{"formula": "Sn₄S₄Te₃Se", "case": "free-standing 2D crystal", "xc": "SevenNet-l3i5 (machine-learned potential)", "remark": "doubtful: the cell and its end members may not have kept one structure", "alloy formation energy referenced to the corresponding SnSSe and SnSTe sheets [meV per atom]": 1.064}